{"formula": "amorphous HfO2 with 6.7 OH per 100 Å² of surface", "case": "reaction Mo(C6H6)2 → Mo(C6H6)* + C6H6, 1.19 nm² cell", "xc": "r²SCAN+rVV10", "remark": "not checked against measurements; one patch of a glass that a learned potential made", "gaseous product desorption energy [eV]": 0.55}
{"formula": "α-cristobalite SiO2(101) with single silanols (one OH per surface Si) at 4.9 per nm²", "case": "reaction O-SiMe3* + Hf(NEtMe)4 → O-Hf(NEtMe)3* + SiMe3(NEtMe) (inhibitor's displacement; following O-H* + SiMe3(NMe2) → O-SiMe3* + HNMe2; the grafted Si is bonded to one O of the surface), 1.63 nm² cell", "xc": "HSE06-D3(BJ)//r²SCAN+rVV10", "remark": "not checked against measurements; includes a rearrangement after desorption; other bonds change too", "ΔE_des of the gaseous product [eV]": -1.09}